Simulation summary

Formula & Symmetry & Method & Remark & Result \\
\hline
Pd5 V1 & Amm2, #38 & r²SCAN & - & ρλ along the worst axis 24.7 ×10⁻¹⁶ Ω m² \\
Cr3 Li4 O16 Sn2 Ti3 & Cm, #8 & r2SCAN+U & - & computed energy gap 0.86 eV \\
H4 Nb5 & I4/m, #87 & r²SCAN & - & closest Nb–H contact distance 1.92 Å \\
F8 In2 Mn3 & C2/m, #12 & r2SCAN+U+rVV10 & - & mean atomic volume 17.8 Å³ per atom \\
Ruddlesden–Popper Nd2Ti2O5S2 & - & r²SCAN & 4f levels left out & dE_g/dP 4.2 meV/GPa; computed hydrostatic deformation potential of the gap (dE_g/dlnV) -0.56 eV; computed direct band gap deformation potential ∂Eg,dir/∂ln V -0.56 eV; bulk modulus of elasticity 133 GPa \\
Bi1 Ca1 Pt4 & F-43m, #216 & r²SCAN & - & interband contribution to ε2 at 0.5 eV 28; interband contribution to ε2 at 0.75 eV 68; interband contribution to ε2 at 1 eV 93; interband contribution to ε2 at 1.25 eV 40; interband contribution to ε2 at 1.5 eV 26; interband contribution to ε2 at 2 eV 16 \\
Ag3 Pd1 Zn4 & Pmna, #53 & r²SCAN & - & interband contribution to ε2 at 3 eV 10; interband contribution to ε2 at 5 eV 3.9 \\
Cd1 Eu2 Tl1 & Fm-3m, #225 & r²SCAN & - & reflectance dip wavelength 670 nm; dip reflectance 52 % \\